Q: What does r²SCAN give for AlIr₂Sr₂Si (P4mm, #99) (under biaxial strain of -4.5% in the (001) plane, other dimensions fixed)?
A: The lowest optical phonon frequency at Γ (imaginary shown as negative) is 109.8 cm⁻¹.